harmonic transition-state theory on optB88-vdW//rev-vdW-DF2 run on reaction Rh(C2H4)2(acac)* → Rh(CH3C(O)CHC(CH2)O)(C2H4)2* + H* on Rh(111) precovered with 23.5 B per nm², 1.57 nm² cell, acac: acetylacetonate (remark: the same calculation in rev-vdW-DF2 missed its lab check on clean surfaces' barriers; an adsorbed state may be short-lived; the layer has a lower arrangement that the search missed; the search may have missed a lower arrangement of the layer) finished: log10 of the forward rate constant in s⁻¹ (200 °C) = -0.7, log10 of the forward rate constant in s⁻¹ (300 °C) = 1.6, log10 of the forward rate constant in s⁻¹ (400 °C) = 3.2
r²SCAN-D4/SMD//B3LYP-D4 run on Si–Ge hydrolysis (cluster: SiH(GeH3)F-GeH3, model for: SiGe, reagent and solvent: water), associative route in pure H₂O, 3 explicit waters in addition to the reactants (remark: this method missed its lab check; ωB97M-V's barriers for Ge and SiGe are far above those from measured etch rates) finished: Gibbs energy barrier at 25 °C (largest rise from the reactants or any minimum reached first) = 68.7 kJ/mol, log10 of the Eyring rate per bond in s⁻¹ (25 °C, in pure water) = 0.8
PBEsol (partly with r²SCAN force constants) + T-matrix and Boltzmann transport run on BN (F-43m), F on N's site, charge +2, no free-carrier scattering, 1e20 defects/cm³ (remark: the same calculation in r2SCAN missed its lab check on dopants that give free carriers) finished: mean phonon-defect scattering rate from the mass change alone (3 THz) = 0.0037 ns⁻¹, mean phonon-defect scattering rate from the mass change alone (4 THz) = 0.012 ns⁻¹, mean phonon-defect scattering rate from the mass change alone (6 THz) = 0.069 ns⁻¹, mean phonon-defect scattering rate from the mass change alone (8 THz) = 0.25 ns⁻¹, mean phonon-defect scattering rate from the mass change alone (12 THz) = 2.1 ns⁻¹, mean phonon-defect scattering rate from the mass change alone (16 THz) = 9.2 ns⁻¹
DFT-PBEsol run on Σ5 (210)[001] symmetric tilt grain boundary in fcc Cu, stretched perpendicular to the GB plane at 0 K, in-plane lattice parameters fixed, bicrystal of 30 sites, 3.6 Å minimum width, GBs 12 Å apart, energy cutoff of 520 eV, strain measured from the undoped bicrystal length, tension taken as positive finished: normal stress (at 18% strain) = 20.3 GPa, normal stress (at 21% strain) = 21.4 GPa
rev-vdW-DF2 run on CH3CHCH on Co/Si-terminated CoSi2(110) finished: shortest bond from adsorbate C to surface Si = 1.87 Å, shortest bond from adsorbate C to surface Co = 2.08 Å, C-H bond length within the adsorbate = 1.10 Å, longest C-C bond length within the adsorbate = 1.50 Å
DFT-HSE06 run on sinoite (disilicon dinitride oxide), vacancy–vacancy complex (V(O)–V(O)), charge -1, spin 1/2, about Cs symmetry, nucleus: Si with 3 N at 1.76 to 1.80 Å and 1 Si at 2.44 Å, 2.85 Å from the atom with the most spin, mean of 2 alike (remark: the isotropic part lacks core polarization) finished: isotropic ²⁹Si hyperfine coupling a = -10.3 MHz, axial ²⁹Si hyperfine coupling b (A∥ = a + 2b) = -7.95 MHz
DFT-r2SCAN run on rs-Al0.75Sc0.25N with 18.8% Hf and 6.25% charge-compensating vacancies on the cation sites, stress-free, Al24Sc12Hf9N48 SQS supercell, one configuration (remark: not checked against measurements) finished: lattice constant a = 4.300 Å
a collision-limit estimate on ωB97M(2)//PBE0-D3(BJ) run on gas-phase reaction Si(OMe)3(OtBu) → Si(OMe)2(OtBu) + OMe (remark: not checked against measurements) finished: log10 of an upper bound on the high-pressure rate constant in s⁻¹ (200 °C) = -37.8, log10 of an upper bound on the high-pressure rate constant in s⁻¹ (300 °C) = -27.8, log10 of an upper bound on the high-pressure rate constant in s⁻¹ (400 °C) = -20.7
ωB97M-V//ωB97X-D3(BJ) run on gas-phase abstraction Ni(tmeda)Cl2 + H → Ni(CH3N(CH3)CH2CHN(CH3)CH3)Cl2 + H2, tmeda: tetramethylethylenediamine (remark: spin-contaminated) finished: Eckart tunneling factor at the highest transition state (100 °C) = 1.9, Eckart tunneling factor at the highest transition state (200 °C) = 1.5, Eckart tunneling factor at the highest transition state (300 °C) = 1.3, Eckart tunneling factor at the highest transition state (400 °C) = 1.2
DFT-r2SCAN run on amorphous InGaZnO4 cooled from the melt at 270 K/ps, Zn atom (bonded to 4 O; 3.74 Å from the defect) at interstitial H (charge -1; as a hydroxyl; nearest metals Ga at 2.2 Å, Ga at 2.3 Å, Ga at 2.6 Å, Zn at 2.7 Å and Ga at 2.8 Å) (remark: such values missed their lab check; a learned potential made the glass; metals trap two of the electrons, and in HSE06 such forms are almost never as stable as charge +1; includes a lasting rearrangement of the glass) finished: quadrupole coupling C_Q of ⁶⁷Zn = 13.3 MHz, field-gradient asymmetry η = 0.45
DFT-r2SCAN run on Ru substituting for Ir at the Σ5 (310)[001] symmetric tilt grain boundary in IrAl with the CsCl structure, preferred segregation site, areal solute density 1/0.85 nm⁻² finished: shortest Ru-Al distance from the solute = 2.48 Å, shortest Ru-Ir distance from the solute = 2.95 Å, Bader charge of the Ru solute = -1.95 e, Voronoi volume of the Ru solute = 13.2 Å³
DFT-r2SCAN run on gold (No. 225), freestanding 0.41-nm-thick (100)-oriented thin film, conduction along [011] at 300 K, 2 atomic planes thick (remark: not checked against measurements) finished: ballistic conductance per width = 5.28 G₀/nm, ballistic conductance per cross-sectional area = 0.991 ×10¹⁵ S/m², ratio to the bulk's ballistic conductance per area = 1.10, ratio to the bulk's conductivity (at the same constant relaxation time) = 1.12